[LAK on r²SCAN geometries] a-InGaZnO4, In atom (bonded to 6 O; 3.51 Å from the defect) at an O vacancy holding one H (charge -1; as H on metal; the missing O was bonded to 1 In, 1 Ga and 2 Zn; nearest metals Ga at 2.0 Å, In at 2.1 Å, Zn at 2.3 Å, Zn at 2.4 Å and In at 3.6 Å) (remark: such values missed their lab check, which had only other elements; a learned potential made the glass; it may ionize in a larger cell; metals trap two of the electrons, and in HSE06 such forms are almost never as stable as charge +1): quadrupole coupling constant C_Q of ¹¹⁵In = -141 MHz
[DFT (r2SCAN)] amorphous InGaZnO_x (In/Ga/Zn molar ratio 4/1/1), In atom (bonded to 6 O; 3.64 Å from the defect) at interstitial H (charge -1; as a hydroxyl; nearest metals Ga at 2.4 Å, In at 2.6 Å, In at 2.7 Å, In at 2.8 Å and In at 3.2 Å) (remark: such values missed their lab check, which had only other elements; a learned potential made the glass; metals trap two of the electrons, and in HSE06 such forms are almost never as stable as charge +1; includes a lasting rearrangement of the glass): quadrupole coupling constant C_Q of ¹¹⁵In = 240 MHz, quadrupole asymmetry parameter η = 0.24
[HSE06 on r²SCAN geometries] amorphous InGaZnO_x (In/Ga/Zn molar ratio 3/2/1), In atom (bonded to 6 O at 2.06 to 2.41 Å) (the higher in coupling of 2 such), pristine, quenched model 2 (remark: such values missed their lab check, which had only other elements; a learned potential made the glass): quadrupole coupling constant C_Q of ¹¹⁵In = 280 MHz
[r²SCAN with semicore states] amorphous In-Ga-Zn oxide (In:Ga:Zn = 2:2:1), In atom (bonded to 6 O at 2.11 to 2.35 Å), defect-free, quenched sample 3 (remark: such values missed their lab check, which had only other elements; a learned potential made the glass): quadrupole coupling constant C_Q of ¹¹⁵In = 191 MHz
[HSE06 on r²SCAN geometries] non-crystalline In-Ga oxide of metal composition In:Ga = 3:1, In atom (bonded to 5 O; 3.92 Å from the defect) at an O vacancy holding one H (charge +1; as H on metal; the missing O was bonded to 1 In and 2 Ga; nearest metals Ga at 1.7 Å, In at 2.2 Å, Ga at 2.4 Å, Ga at 2.7 Å and Ga at 3.5 Å) (remark: such values missed their lab check, which had only other elements; a learned potential made the glass): quadrupole coupling constant C_Q of ¹¹⁵In = 270 MHz
[LAK on r²SCAN geometries] amorphous InGaZnO_x (In/Ga/Zn molar ratio 3/1/2), In atom (bonded to 6 O at 2.13 to 2.56 Å), pristine, quenched model 3 (remark: such values missed their lab check, which had only other elements; a learned potential made the glass): quadrupole coupling constant C_Q of ¹¹⁵In = 182 MHz
[HSE06 on r²SCAN geometries] amorphous InGaZnO_x (In/Ga/Zn molar ratio 4/2/3), In atom (bonded to 5 O; 3.75 Å from the defect) at an O vacancy (charge 0; the missing O was bonded to 1 In, 1 Ga and 2 Zn; nearest metals Ga at 1.7 Å, Zn at 1.9 Å, Zn at 2.0 Å, In at 2.9 Å and Ga at 3.2 Å) (remark: such values missed their lab check, which had only other elements; a learned potential made the glass): quadrupole coupling constant C_Q of ¹¹⁵In = 216 MHz
[DFT (r2SCAN)] a-In2O3, In atom (bonded to 5 O at 2.05 to 2.21 Å), pristine, quenched model 1 (remark: such values missed their lab check, which had only other elements; a learned potential made the glass; the sign means little, as η is near 1): quadrupole coupling constant C_Q of ¹¹⁵In = 157 MHz, quadrupole asymmetry parameter η = 0.99
[r²SCAN with semicore states] non-crystalline In-Zn oxide of metal composition In:Zn = 1:1, In atom (bonded to 6 O at 2.15 to 2.28 Å), pristine, quenched model 1 (remark: such values missed their lab check, which had only other elements; a learned potential made the glass): quadrupole coupling constant C_Q of ¹¹⁵In = 108 MHz
[LAK on r²SCAN geometries] non-crystalline In-Zn oxide of metal composition In:Zn = 1:3, In atom (with a share of the trapped electrons; neighbours O at 2.17, 2.22, 2.24 and 2.52 Å; nearest metal Zn at 2.82 Å; 1.39 Å from the defect) at an O vacancy (charge 0; the missing O was bonded to 2 In and 2 Zn; nearest metals In at 1.4 Å, Zn at 2.1 Å, In at 2.7 Å, Zn at 3.2 Å and Zn at 3.3 Å) (remark: such values missed their lab check, which had only other elements; a learned potential made the glass; includes a lasting rearrangement of the glass): quadrupole coupling constant C_Q of ¹¹⁵In = -264 MHz, quadrupole asymmetry parameter η = 0.46
[HSE06 on r²SCAN geometries] amorphous InGaZnO_x (In/Ga/Zn molar ratio 2/1/3), In atom (bonded to 5 O; 2.66 Å from the defect) at interstitial H (charge +1; as a hydroxyl; nearest metals Ga at 2.4 Å, In at 2.6 Å, In at 2.7 Å, In at 2.8 Å and In at 3.1 Å) (remark: such values missed their lab check, which had only other elements; a learned potential made the glass): quadrupole coupling constant C_Q of ¹¹⁵In = 148 MHz
[DFT (r2SCAN)] non-crystalline In-Ga oxide of metal composition In:Ga = 1:1, In atom (bonded to 5 O at 2.06 to 2.17 Å), pristine, quenched model 1 (remark: such values missed their lab check, which had only other elements; a learned potential made the glass; the sign means little, as η is near 1): quadrupole coupling constant C_Q of ¹¹⁵In = -213 MHz, quadrupole asymmetry parameter η = 0.98
[r²SCAN with semicore states] amorphous InGaZnO_x (In/Ga/Zn molar ratio 2/1/1), In atom (bonded to 6 O at 2.09 to 2.45 Å), pristine, quenched model 4 (remark: such values missed their lab check, which had only other elements; a learned potential made the glass): quadrupole coupling constant C_Q of ¹¹⁵In = -163 MHz
[HSE06 on r²SCAN geometries] amorphous InGaZnO_x (In/Ga/Zn molar ratio 1/1/2), In atom (bonded to 5 O at 2.06 to 2.29 Å), pristine, quenched model 2 (remark: such values missed their lab check, which had only other elements; a learned potential made the glass): quadrupole coupling constant C_Q of ¹¹⁵In = -199 MHz
[DFT (r2SCAN)] amorphous InGaZnO_x (In/Ga/Zn molar ratio 1/1/4), In atom (bonded to 5 O and 1 H; to 5 O without the defect; 2.21 Å from the defect) at interstitial H (charge -1; as H on metal; nearest metals Ga at 1.6 Å, In at 2.2 Å, Zn at 2.5 Å, In at 3.4 Å and Ga at 3.5 Å) (remark: such values missed their lab check, which had only other elements; a learned potential made the glass; usually not the lowest form at this charge; includes a lasting rearrangement of the glass): quadrupole coupling constant C_Q of ¹¹⁵In = -204 MHz, quadrupole asymmetry parameter η = 0.84
[HSE06 on r²SCAN geometries] amorphous InGaZnO_x (In/Ga/Zn molar ratio 10/1/1), In atom (bonded to 5 O; 3.96 Å from the defect) at interstitial H (charge -1; as H on metal; nearest metals Zn at 1.8 Å, In at 2.0 Å, In at 2.1 Å, Zn at 3.2 Å and In at 3.3 Å) (remark: such values missed their lab check, which had only other elements; a learned potential made the glass; usually not the lowest form at this charge): quadrupole coupling constant C_Q of ¹¹⁵In = 247 MHz
[LAK on r²SCAN geometries] amorphous InGaZnO_x (In/Ga/Zn molar ratio 5/1/3), In atom (bonded to 6 O; 3.97 Å from the defect) at an O vacancy holding two H (charge +2; as one H on metal and a hydroxyl; the missing O was bonded to 2 In and 1 Zn; nearest metals In at 2.0 Å, In at 2.1 Å, Zn at 2.3 Å, In at 3.2 Å and Zn at 3.3 Å) (remark: such values missed their lab check, which had only other elements; a learned potential made the glass): quadrupole coupling constant C_Q of ¹¹⁵In = 117 MHz
[HSE06 on r²SCAN geometries] amorphous InGaZnO_x (In/Ga/Zn molar ratio 3/1/1), In atom (neighbours O at 2.13, 2.16, 2.20, 2.26 and 2.57 Å; H at 1.79 Å; nearest metal Ga at 3.01 Å; 1.79 Å from the defect) at interstitial H (charge -1; as H on metal; nearest metals In at 1.8 Å, Ga at 1.8 Å, In at 3.1 Å, Ga at 3.1 Å and In at 3.4 Å) (remark: such values missed their lab check, which had only other elements; a learned potential made the glass; usually not the lowest form at this charge): quadrupole coupling constant C_Q of ¹¹⁵In = -322 MHz, quadrupole asymmetry parameter η = 0.22